Within DFT (PBEsol), the band of the Si-O stretch of OH bonded to Si (the lower in wavenumber of 2 such; one mode per cell) at the reacting site after the step O-H* + O-Hf(OH)3* → (O)2Hf(OH)2* + H2O (earlier: HfCl4 binds at O-H and loses Cl as HCl, then H2O replaces the grafted group's Cl with OH, releasing HCl (three times)) on amorphous SiO2 with 4.1 OH/nm² (1.5 nm² cell) (remark: not checked against measurements; one small patch, and a learned potential made the glass; the product may have lower forms; rough, from few k-points) is found to have a per-cell infrared absorption intensity summed over x and y in the surface plane of 140 km/mol.